crystal & space group & case & method & remark & result \\
\hline
the aqueous equilibrium [Ru(H2O)6]²⁺ + I⁻ ⇌ [RuI(H2O)5]⁺ + H2O & - & - & LC-ωPBE-D3(BJ)/SMD//B3LYP-D4 with no outer waters & the same calculation in ωB97M-V/SMD missed its lab check; the method's mean absolute error on like measurements is 10.4 log units & common logarithm of the equilibrium binding constant at 25 °C 7.5 \\
dissociation of adsorbed H₂ into 2 H adatoms on Ru(0001) with CH₂CHCH₂ preadsorbed at 2.9 nm⁻² & - & cell cross-section 1.02 nm^2 & rev-vdW-DF2 & this method missed its lab check on clean surfaces' barriers & activation energy from the adsorbed reactant 0.01 eV; reverse activation energy relative to the separately adsorbed products 0.77 eV; ETS relative to the gas-phase reactant -0.41 eV; ETS(covered) − ETS(clean), both relative to the gas phase 0.07 eV \\
an extra La atom in amorphous In2O3 & - & Fermi level at mid-gap & PBEsol on r2SCAN geometries & not checked against measurements; a learned potential made the glass & energetically favoured charge state 3 e \\
hexagonal GaN & - & fluorine–scandium defect pair (FN–ScGa), charge +2, atom: F with 1 Sc at 2.09 Å and 3 Ga at 2.19 to 2.31 Å, part of the defect & r2SCAN meta-GGA & - & ground-state Bader charge of F -0.83 e \\
4H-SiC & P6₃mc, hexagonal & aluminum–chlorine defect pair (AlSi–ClC), 4H polytype, charge -1, spin 1/2, on the hexagonal site of C and the quasi-cubic site of Si, about C1 symmetry, nucleus: Cl with 2 Si at 2.17 to 2.47 Å and 1 Al at 2.25 Å, part of the defect, 2.47 Å from the atom with the most spin & PBEsol on HSE06 geometries & - & quadrupolar coupling constant CQ of chlorine-35 -16.0 MHz; Voronoi atomic spin population ρ 0.017 electrons \\
2H-AlN & - & platinum-on-aluminum substitution (PtAl), defects with charge +1 and 2 unpaired electrons, no phonon scattering by free carriers, mean over crystal directions & PBEsol (partly with r2SCAN force constants) + T-matrix and Boltzmann transport & the same calculation in r2SCAN missed its lab check on dopants that give free carriers; the defect's scattering is probably a little low; leaves out scattering by the defect's spin or reorientation & critical defect density nc for a 10% loss of lattice thermal conductivity (LTC) at room temperature 1.7e+18 per cm³; critical defect density nc for a 50% loss of lattice thermal conductivity (LTC) at room temperature 3.6e+19 per cm³ \\
ordered AlSb₀.₇₅As₀.₂₅ & P-43m, cubic & manganese-on-aluminum substitution (MnAl), ordered phase of the alloy & DD-RSH-CAM & not converged with the cell's size; this method missed its lab check on levels & photoluminescence linewidth at room temperature for recombination of a conduction-band electron with the defect in charge state 0 0.23 eV \\
amorphous In-Zn mixed oxide with a molar In-to-Zn ratio of 2:1 & - & metal with a share of the trapped electrons at an O vacancy (charge 0) & HSE06 ΔSCF on r2SCAN geometries & not checked against measurements; a learned potential made the glass; some sites may ionize in a larger cell; some sites aren't minima in HSE06; some sites include a lasting rearrangement of the glass & site-averaged In 3d CLS (34 In sites, site BE minus mean In BE in the defect-free film) -0.35 eV; lower end of the range of In 3d binding-energy shifts ΔEb at 34 In sites (zero at the In mean of the film without defects) -1.11 eV; highest indium 3d binding-energy shift among the 34 sites occupied by indium, with that element's mean in the defect-free film taken as zero 0.27 eV; 1σ spread of the In 3d core-level binding-energy shift over 34 sites where that atom is In 0.32 eV; In 3d core-level shift (CLS) averaged over the 9 sites with 3 O as bonded neighbours and referenced to the mean In binding energy in the defect-free film -0.23 eV; In 3d core-level shift (CLS) averaged over the 22 sites with 4 O as bonded neighbours and referenced to the mean In binding energy in the defect-free film -0.39 eV \\
SiO₂/Si₀.₇₅Ge₀.₂₅(001) interface with the Si₀.₇₅Ge₀.₂₅ strained to Si & - & Si dangling bond (backed by two Si and one Ge, a centre of the Pb family) near the interface, 0.9 Å into the Si0.75Ge0.25 from interface 1, total charge 0, reaction: Si-H + H2S → Si-SH + H2 & r2SCAN meta-GGA & one path at one site in one model; the reactants have a lower arrangement; not checked against measurements & Ea (forward) 1.15 eV \\
bare Al(111) & - & ordered monolayer of the thiol C12H23F3S (R-SH → RS* + ½ H2, R = 12,12,12-trifluorododecyl) & rev-vdW-DF2 & this kind of calculation missed its lab check & optimal packing density among 3.63, 4.15 and 4.84 (lowest energy per molecule) 3.63 molecules/nm² \\
pristine (0001) facet of β-phase Si₃N₄ & - & surface Si atom (bonded to 3 N, and to C of the adsorbate; 0.2 Å below the adsorbate-free surface's top heavy atom; Si-N 1.71 to 1.88 Å, Si-adsorbate C 1.83 Å) beside reacted hexafluorobutadiene (split into C2F3 (on N and Si), C2F2 (on N and Si) and F (on Si)), adsorbate coverage of 0.67 per nm² & r2SCAN on r2SCAN+rVV10 geometries & the surface is metastable, as it has a lower form; other products may be lower & Bader charge on Si in the ground state 2.98 e; Bader charge on core-ionised Si, counting the hole's positive charge 2.65 e \\
Ge4SeS3 & P-1 & Nb on Ge's site, an ordered alloy, on the 2i site with 3 S neighbours at a mean 2.44 Å, in the growth that favours it most, with chemical potentials relative to the elements of -2.6 eV for Nb and 0 eV for Ge & r2SCAN+rVV10 with HSE06 band edges & not checked against measurements & defect formation energy ΔHD,q (q = +2, EF = EV) 1.78 eV; defect formation energy ΔHD,q (q = +1, EF = EV) 1.88 eV; defect formation energy ΔHD,q (q = 0, EF = EV) 2.35 eV; defect formation energy ΔHD,q (q = -1, EF = EV) 3.55 eV; defect formation energy ΔHD,q (q = -2, EF = EV) 4.99 eV; formation energy ΔEf with the Fermi level at the center of the bandgap 2.35 eV \\
bare Ge(001)-2×1 surface & - & reaction SnCl2(g) → SnCl2* (addition to dangling bonds; the Sn atom bridges the two sites) at neighbouring atoms of two dimers in one row (bare Ge and bare Ge), periodic surface cell, 2.56 nm² & transition-state theory on HSE06-D3(BJ)//r2SCAN+rVV10 & r2SCAN+rVV10 missed its lab check on barriers; a barrierless path may exist; a lower path may exist; the saddle may be that of another motion & log10 of the rate constant in s⁻¹ from the adsorbed state at 300 °C 8.2; log10 of the rate constant in s⁻¹ from the adsorbed state at 400 °C 8.9; log10 of the rate constant in s⁻¹ from the adsorbed state at 500 °C 9.4 \\
H-capped diamond(111), each top C atom bonded to exactly one H & - & ordered monolayer of the alkyne C6H10 (C-H* + R-C≡CH → C-CH=CHR*, R = butyl), Γ = 5.21 molecules nm⁻², 2/cell & rev-vdW-DF2 & this kind of calculation missed its lab check; such changes were mostly too negative & work function change upon coating (vacuum level shift, no band bending) -0.46 eV \\
(111)-oriented BaTiO₃/CaTiO₃ perovskite superlattice & - & repeating sequence of 1 then 1 cation planes, unstressed cell & DFT (PBEsol) & not checked against measurements & ΔE vs. 0.5 BaTiO₃ (perovskite) + 0.5 CaTiO₃ (perovskite) 197.0 meV per formula unit \\
amorphous In-Ga mixed oxide with a molar In-to-Ga ratio of 2:1 & - & O atom (bonded to 3 In and 1 Ga; 3.31 Å from the defect) at an O vacancy (charge +2; the missing O was bonded to 4 In; nearest metals In at 2.2 Å, In at 2.3 Å, In at 2.3 Å, In at 2.5 Å and In at 3.6 Å) & r2SCAN meta-GGA & such values missed their lab check; a learned potential made the glass; the sign means little, as η is near 1 & ¹⁷O QCC (C_Q) 2.12 MHz; asymmetry parameter of the nuclear quadrupole interaction 0.99 \\
amorphous Ga-Zn mixed oxide with a molar Ga-to-Zn ratio of 1:5 & - & O atom (bonded to 1 Ga and 3 Zn; 3.15 Å from the defect) at an O vacancy (charge 0; the missing O was bonded to 4 Zn; nearest metals Zn at 1.6 Å, Zn at 1.7 Å, Zn at 1.9 Å, Zn at 2.4 Å and Zn at 3.1 Å) & LAK on r2SCAN geometries & such values missed their lab check; a learned potential made the glass; the sign means little, as η is near 1 & ¹⁷O QCC (C_Q) -2.27 MHz \\
amorphous InGaZnO_x (In/Ga/Zn molar ratio 3/2/1) & - & O atom (bonded to 2 In and 2 Ga at 1.91 to 2.28 Å), undefected host, quenched structure no. 3 & LAK on r2SCAN geometries & such values missed their lab check; a learned potential made the glass; the sign means little, as η is near 1 & ¹⁷O QCC (C_Q) 2.32 MHz \\
the reaction SiBr2Cl2* → SiBr2Cl* + Cl* on Si-terminated ZrSi2(021) (axes c < a < b) & - & - & harmonic transition-state theory on r2SCAN+rVV10//rev-vdW-DF2 & the same calculation in rev-vdW-DF2 missed its lab check on barriers; DFT didn't follow the whole path & log10 of the rate constant of the forward reaction in s⁻¹ at 200 °C 9.8; log10 of the rate constant of the forward reaction in s⁻¹ at 300 °C 10.3; log10 of the rate constant of the forward reaction in s⁻¹ at 400 °C 10.6; 300 °C reverse rate constant per site at unit coverages, log10(k/s⁻¹) -5.7; common logarithm of the reaction probability per molecule striking the surface from the gas at 300 °C -3.1 \\
amorphous In-Ga mixed oxide with a molar In-to-Ga ratio of 1:2 & - & Ga atom (bonded to 4 O at 1.82 to 1.88 Å), undefected host, quenched structure no. 4 & LAK on r2SCAN geometries & such values missed their lab check; a learned potential made the glass & ⁷¹Ga quadrupole coupling C_Q (eQV_zz/h) 8.0 MHz \\
aqueous cleavage of the Si-Si bond of SiH(OSiH3)(SiH3)-SiH3 (a cluster model of silicon's native oxide) by acid hydrolysis with H3O⁺ & - & 3 extra explicit H2O, [etchant] = 1 M, direct route, no adduct & ωB97M-V/C-PCM//B3LYP-D4 & this method missed its lab check; probably too high, as the hydronium must stay beside the bond & Gibbs free energy barrier at 25 °C (largest rise from the reactants or any preceding minimum) 175.8 kJ/mol; log10(k_Eyring/s⁻¹) per bond at 25 °C with 1 mol/L etchant -18.0 \\
atomic N adsorbed on GaAs(100)-(2×2), ending in As-S pairs & - & 0.78 adsorbates per nm² & HSE06-D3//r2SCAN+rVV10 & not checked against measurements & Ead (negative values indicate attraction to the surface) -3.79 eV; adsorption energy with respect to 1/2 N₂(g) 1.12 eV \\
substitutional Ag at the Si site 0.7 Å below the Si/Ti-terminated TiSi(210) surface & - & lattice parameters b < c < a & BEEF-vdW on rescaled rev-vdW-DF2 geometries & the same calculation in rev-vdW-DF2 missed its lab check on pure metals & substitution energy E_sub (Ag on the Si site, elemental solid reference states) 2.56 eV; energy of segregation from the corresponding site 5.0 Å deep to this site (negative if favorable) -0.17 eV \\
aqueous cleavage of the Si-H bond of SiH-H on an edge of a ten-atom cage cut from silicon and capped with H, as on a (100) face (a cluster model of silicon) by OH⁻ with N(CH3)4⁺ & - & 3 extra explicit H2O, [preassociated etchant] = 1 M, associative mechanism & ωB97M-V/SMD//B3LYP-D4 & this method missed its lab check; in ωB97M-V/SMD it lies below a neighboring minimum, so is no barrier from that side & free energy of the H-transfer transition state TS3 relative to the isolated reactants at 25 °C 41.9 kJ/mol \\